First-principles data

Sc3AsOS2 in C2/m; MACE-MPA-0 (machine-learned potential); bulk modulus 59 GPa
GaRu4Y4 in C2/m, #12, on the lattice of Y4Co4Ga; SevenNet-0 (machine-learned potential); bulk modulus 144 GPa
Ta2Ti2HfN5 in R-3m, #166; PET-OMat-S (machine-learned potential); bulk modulus 281 GPa
SnAgPd2 in P4/mmm, #123; PBEsol; bulk modulus 152 GPa
ordered HgS0.5Te0.5 in Pmc2_1, #26; PET-OMat-S (machine-learned potential); bulk modulus 41 GPa
Bi2Cu2O2SSe in P4mm, #99; MACE-MPA-0+D3(BJ) (machine-learned potential); bulk modulus 92 GPa
NiCd6 in R-3, #148; SevenNet-l3i5 (machine-learned potential); bulk modulus 57 GPa
CuSiP2 in I-42d; PET-MAD-S 1.6 (machine-learned potential); bulk modulus 93 GPa